DFT results

reduced-density amorphous InGaZnO4 (ρ = 5.53 g cm⁻³), Zn atom (neighbours O at 1.94, 1.95, 2.02 and 2.06 Å; nearest metal Ga at 3.03 Å; 3.72 Å from the defect) at an O vacancy holding one H (charge 0; as H on metal; the missing O was bonded to 4 In; nearest metals In at 2.2 Å, In at 2.3 Å, In at 2.6 Å, In at 2.7 Å and Ga at 3.6 Å); LAK on r²SCAN geometries (remark: not checked against measurements; a learned potential made the glass; the isotropic part lacks core polarization; this form is never the stable one in HSE06); isotropic ⁶⁷Zn hyperfine coupling: 12.0 MHz; principal ⁶⁷Zn hyperfine value (smallest in size): 11.1 MHz; principal ⁶⁷Zn hyperfine value (middle in size): 11.3 MHz; principal ⁶⁷Zn hyperfine value (largest in size): 13.7 MHz
clean m-HfO2(001), Si atom (bonded to N and 3 C; Si-N 1.72 Å, Si-C 1.85 to 1.93 Å) of intact adsorbed SiMe3(NHSiMe3), adsorbed at an areal density of 0.95/nm²; r²SCAN on r²SCAN+rVV10 geometries (remark: the surface is metastable, as it has a lower form; at best metastable, as a reacted form is lower; a bond of the surface opens); Bader charge of Si (ground state): 2.87 e; Bader charge of Si (with the core hole, counting its charge): 2.15 e; adsorbate's gain of Bader electrons with the core hole (which overstates the charge transfer): 0.13
CHCHCH adsorbed on θ-CuAl2(101) (Al/Cu-terminated); optB88-vdW//rev-vdW-DF2 (remark: the same calculation in rev-vdW-DF2 missed its lab check; the surface itself rearranges); formation energy (against CH4(g) and H2(g)): 3.55 eV
CF on S's site in free-standing monolayer 2H-WS2; rev-vdW-DF2 (remark: depends on the cell's size; such values missed their lab check); transition level above valence band (+1/0): -0.27 eV; transition level below conduction band (+1/0): 2.13 eV; transition level relative to the vacuum level (+1/0): -6.20 eV
[Hf(C6H4O2)2(OH)2]²⁻(aq), distorted octahedral, singlet, ligand bound by 4 phenolic O; ligand, in any protonation state: catecholate; ωB97M-V/SMD//B3LYP-D4 with no outer waters; HOMO energy: -7.250 eV; LUMO energy (may be a diffuse state): 0.908 eV; continuum solvation energy: -717.8 kJ/mol; dipole moment (about the center of mass): 3.38 D
Ni2Al3 (#164), D5₁₃ lattice, pulled along [0001], other five stress components held at zero; DFT-r2SCAN; transverse strain (perpendicular to the load and to [2-1-10], at 15% tensile strain): -2.9 %; transverse strain (perpendicular to the load and to [2-1-10], at 17.5% tensile strain): -3.3 %; transverse strain (perpendicular to the load and to [2-1-10], at 20% tensile strain): -3.7 %; transverse strain (perpendicular to the load and to [2-1-10], at 22.5% tensile strain): -4.1 %; transverse strain (perpendicular to the load and to [2-1-10], at 25% tensile strain): -4.5 %
MgZnO2 (Pmc21) with Cl on 6.25% of the O sites (2.6×10²¹ cm⁻³), ordered alloy, periodic array of neutral dopants, site beside 2 Mg and 2 Zn, at the undoped r2SCAN lattice, site symmetry m, no spin-orbit coupling; HSE06 on r²SCAN geometries (remark: this method missed its lab check; another form is close in energy, and other methods may prefer it); optical effective mass along a (undoped host with as many electrons in rigid bands): 0.567 m_e; optical effective mass along b (undoped host with as many electrons in rigid bands): 0.584 m_e; optical effective mass along c (undoped host with as many electrons in rigid bands): 0.574 m_e
reaction Ru(tmm)(CO)3* → Ru(tmm)(CO)2* + CO* on Ru(10-15) precovered with 8.9 O per nm², 1.69 nm² cell, tmm: trimethylenemethane; harmonic transition-state theory on RPBE//rev-vdW-DF2 (remark: the layer rearranges into a higher form than its reference, and a lower one may exist; an adsorbed state may be short-lived; the layer has a lower arrangement that the search missed; the barrier may be far too high, as the path may not begin at the reactant's lowest pose; the search may have missed a lower arrangement of the layer; may be too fast, as any rise to the separated fragments isn't counted); log10 of the forward rate constant in s⁻¹ (200 °C): 7.8; log10 of the forward rate constant in s⁻¹ (300 °C): 8.7; log10 of the forward rate constant in s⁻¹ (400 °C): 9.3
CH2CHCHCH2-precovered Mo(110) (1.8 CH2CHCHCH2 per nm²) with adsorbed CH2OH, lateral cell area: 1.12 nm²; rev-vdW-DF2 (remark: the layer has a lower arrangement that the search missed); net Bader charge on the adsorbate: -0.56 e; work function change on adsorption: -0.20 eV; highest harmonic wavenumber of the adsorbate: 3450 cm-1
the gas-phase dissociation CoCp(CO)(CNMe)⁻ → Co(CO)(CNMe)⁻ + Cp, CNMe: methyl isocyanide; ωB97M-V//ωB97X-D3(BJ) (remark: not checked against measurements; the double hybrid and the other functionals disagree; spin-contaminated; a ground state's spin is unsure); dissociation energy at 0 K: 2.86 eV
bare TiN(100), C atom (in C2H6N; bonded to 3 H and N; one of 2 alike) of the adsorbed product of the step Zr(NMe2)4 → Zr(NMe2)3* + NMe2*, coverage 0.86 per nm²; r²SCAN on r²SCAN+rVV10 geometries (remark: the program warned about the relaxation's electronic state; the product may have lower forms); Bader charge of C (ground state): 0.39 e; range of the initial-state C 1s shifts over the like atoms (highest less lowest): 0.08 eV
hydrogenated amorphous silicon carbide (SiC:H) with 42% H (modelled as Si40C44H60), reaction Si-C + HBr → Si-Br + H-C of one molecule with one Si-C bond, at one 1.88 Å bond picked for a low transition state, with the attacked Si bonded to 3 C and 1 Si, and the leaving C to 2 H and 2 Si at angles of 111°, 111° and 112° to the bond; r²SCAN on r²SCAN+rVV10 geometries (remark: the same calculation in r2SCAN+rVV10 missed its lab check on reaction energies; the glass is a bond-switching model); reaction energy (from the free gas and the empty glass, negative if favourable): -0.36 eV
β-Ga2O3(010), hydroxylated, terminal OH 5.8 nm⁻², bridging OH 5.8 nm⁻², reaction O-SnMe3* + H2O → O-SnMe2(OH)* + CH4 (co-reactant's ligand exchange; following O-H* + SnMe4 → O-SnMe3* + CH4; the grafted Sn is bonded to one O of the surface), lateral cell area of 1.37 nm²; r²SCAN+rVV10; H-C distance at the transition state (a bond that the reaction forms): 1.29 Å; Sn-O distance at the transition state (a bond that the reaction forms): 2.95 Å; O-H distance at the transition state (a bond that the reaction breaks): 1.39 Å; Sn-C distance at the transition state (a bond that the reaction breaks): 2.37 Å; lower bound on the transition state's imaginary frequency: 842 cm-1
CH3CHCCHCCHCH* dissociation to CH3CCCHCCHCH* + H* on the CoSi2(110) surface exposing both Co and Si; RPBE//rev-vdW-DF2 (remark: not checked against measurements); reaction energy (each species adsorbed separately): 0.81 eV
amorphous Na2Si2O5 with one added Rh atom, average of the lowest-energy sites of the cells; DFT-r2SCAN (remark: not checked against measurements; a learned potential made the glass; inside a band); transition level above valence band (+3/+2): -0.07 eV
monoclinic ZrO2(-111) hydroxylated to 4.5 bridged OH groups/nm², surface Zr atom (bonded to 6 O and H, and to C of the adsorbate; 1.3 Å below the adsorbate-free surface's top heavy atom) beside intact adsorbed InMe3, adsorbed at an areal density of 0.75/nm²; r²SCAN+rVV10 (remark: a bond of the surface opens); shortest bond length Zr-O: 2.03 Å; longest bond length Zr-O: 2.22 Å; bond length Zr-H: 2.35 Å; bond length Zr-C (to the adsorbate): 2.79 Å
clean MgO(100), one impact of a neutral 15 eV Ar atom, incident along the normal, aimed at a point 0.1 Å from the middle of the widest gap between the top atoms, on a line that passes 1.40 Å from O at the top and 1.45 Å from Mg at the top, slab at 0 K, at the moment of the greatest force on the projectile; r²SCAN+rVV10 on r²SCAN geometries (remark: not checked against measurements; one trajectory, not a mean); potential energy (relative to the slab at rest and the projectile far away): 7.97 eV
Mo3Si (#223), gallium at the molybdenum position (Ga_{Mo}); RPBE on r²SCAN geometries (remark: not checked against measurements); solution energy (against bulk Ga and bulk Mo): 1.73 eV
(Ca, Ta):ZrO2, antipolar orthorhombic Pbca, Ca/(all cations) = 6.25%, Ta/(all cations) = 12.5%, fully relaxed Zr26Ta4Ca2O64 supercell, one special quasi-random structure; r²SCAN+rVV10; volume per cation site: 33.56 Å³
CH3OH on Si/Ti-terminated Ti5Si3(0001); rev-vdW-DF2 (remark: this method missed its lab check; the program warned about an electronic state); adsorption energy (negative if bound): -1.08 eV; formation energy (against CH4(g), H2O(g) and H2(g)): 0.09 eV
single layer of SnS-type PbGeSSe with Ge and S in the upper sublayer and Pb and Se in the lower sublayer, paraelectric phase, on the ferroelectric lattice; r²SCAN+rVV10 (remark: not checked against measurements); energy relative to the polar form: 460.00 meV per 4-atom cell
wurtzite GaN with Mg on 16.7% of the cation sites and Si on 16.7% of the cation sites, (0001) film at 0% biaxial strain, one quasi-random Ga32Mg8Si8N48 cell, uniform polarization reversal through the layered hexagonal structure; r²SCAN+rVV10; volume per cation site (at the transition state): 21.33 Å³; c/a ratio (at the transition state): 1.554; computed band gap (at the transition state): 2.14 eV
amorphous Ga-Zn-O with Ga:Zn = 5:1, O atom (bonded to 3 Ga; 3.09 Å from the defect) at an O vacancy (charge 0; the missing O was bonded to 3 Ga; nearest metals Ga at 1.5 Å, Ga at 1.7 Å, Ga at 2.9 Å, Ga at 3.0 Å and Zn at 3.5 Å); DFT-r2SCAN (remark: such values missed their lab check; a learned potential made the glass); quadrupole coupling C_Q of ¹⁷O: 4.85 MHz; field-gradient asymmetry η: 0.49
SiH2I2* → SiH2I* + I* on Cl-precovered, Si-terminated NiSi2(111) (7.8 Cl/nm²), lateral cell area: 1.15 nm²; harmonic transition-state theory on RPBE//rev-vdW-DF2 (remark: the surface itself rearranges; the layer rearranges into a higher form than its reference, and a lower one may exist; the barrier may be too high, as the path starts above the reactants' lowest state); log10 of the backward rate constant in s⁻¹ (300 °C, per site at unit coverages): 4.7
yttrium and fluorine co-doped monoclinic Hf0.5Zr0.5O2 (P21/c) with cation-site and anion-site dopant fractions of 3.12% and 1.56% respectively, fully relaxed Zr16Hf15YO63F supercell, one special quasi-random structure; DFT (LDA) (remark: not checked against measurements); shortest edge of the pseudocubic cell: 5.081 Å; middle edge of the pseudocubic cell: 5.166 Å; longest edge of the pseudocubic cell: 5.240 Å
hydroxylated anatase TiO2(001), with 4.7 terminal OH per nm², reaction O-H* + SiH3(NiPr2) → O-SiH3* + HNiPr2 (first ligand exchange), 1.28 nm² cell; r²SCAN+rVV10 (remark: not checked against measurements); adsorption energy before reaction (negative if bound): -0.90 eV; reaction energy (from the separated reactants to the separated products): -0.78 eV; reaction energy (from the separated reactants to the adsorbed products, before desorption): -1.20 eV; desorption energy of the gaseous product: 0.42 eV
CuCl(110) facet, reaction Cu(DME)* + Cl* → Cu vacancy + CuCl(DME)(g) (DME = 1,2-dimethoxyethane) at a top Cu atom (originally bonded to 3 Cl), A = 1.60 nm² per surface cell; r²SCAN+rVV10 (remark: not checked against measurements; the whole slab distorted, so it may not be the real surface); desorption energy of the etch product: 2.26 eV
reactant complex of the gas-phase ligand exchange Rh(MeCp)(chd) + AlCl3 → Rh(chd)Cl + Al(MeCp)Cl2, singlet; chd: 1,3-cyclohexadiene; PW6B95-D3(BJ)//ωB97X-D3(BJ) (remark: not checked against measurements); enthalpy at 298 K relative to the separated reactants: -81.4 kJ/mol
W2C (#162), gallium diffusion via vacancies, substitutional on the W site, paired with V_W; DFT-r2SCAN (remark: this method missed its lab check); activation energy of diffusion at a fixed vacancy concentration: 2.44 eV
H/Si(100)-(2×1) with one H at each end of every dimer, reaction Si-H* + SiH2(NEt2)2 → Si-NEt2* + SiH3(NEt2) (ligand's swap with surface hydrogen), lateral cell size 1.18 nm²; HSE06-D3(BJ)//r²SCAN+rVV10 with a ωB97M-V cluster correction (remark: not checked against measurements); adsorption energy before reaction (negative if bound): -0.75 eV; reaction energy (from the separated reactants to the separated products): 0.05 eV; reaction energy (from the separated reactants to the adsorbed products, before desorption): -0.52 eV; desorption energy of the gaseous product: 0.57 eV
3C-SiC (F-43m), Al on Si's site next to B on C's site, in its lowest form at each charge; DFT-r2SCAN (remark: not checked against measurements); relaxation volume (charge -1, Fermi level at the valence band top): 8.4 Å³; relaxation volume (charge -1, Fermi level at the conduction band bottom): 8.9 Å³; slope of the formation energy with tensile biaxial strain in the (001) plane (charge -1, Fermi level at the valence band top): -161 meV/%; slope of the formation energy with tensile strain under uniaxial stress along [110] (charge -1, Fermi level at the valence band top, minimum over orientations): -113 meV/%; slope of the formation energy with tensile strain under uniaxial stress along [110] (charge -1, Fermi level at the valence band top, maximum over orientations): -58 meV/%
InP (#186), wurtzite phase, under pure shear stress on the (0001) plane in the [2-1-10] direction; RPBE; true shear stress (at 1.4% shear strain): 0.37 GPa; true shear stress (at 3.5% shear strain): 0.89 GPa; true shear stress (at 7% shear strain): 1.75 GPa; true shear stress (at 10.5% shear strain): 2.56 GPa; true shear stress (at 14% shear strain): 3.30 GPa; true shear stress (at 17.5% shear strain): 3.94 GPa